Q: What does HSE06//r2SCAN+rVV10 give for the removal of one surface atom as ZnBr2(g) on initially bare amorphous InGaZnO4, after adsorbing 6.0 HBr per nm² (1.16 nm² cell) (remark: not checked against measurements; a rebuilt layer, which a real surface needn't reach; an upper bound; one patch of a glass that a learned potential made)?
A: The energy cost of removal at the easiest site found, with any ligands abstracted from the surface is 1.32 eV.

Task: estimate the r2SCAN+rVV10 result for atomic O adsorbed on aminated monoclinic HfO2(001), with 3.8 bridging NH2 and 3.8 bridging OH per nm² (coverage 0.95 per nm²) (remark: not checked against measurements; the surface is metastable, as it has a lower form; at best metastable, as a reacted form is lower in r2SCAN+rVV10; a bond of the surface opens).
Answer: E_ads (negative for stable adsorption) -3.09 eV and adsorption energy relative to ½ O2 -0.26 eV